Calculated properties

crystal & space group & theory & volume per atom [Å³/atom] \\
\hline
ScRh4Ga3 intermetallic & Pmmm & DFT-PBEsol & 14.1 \\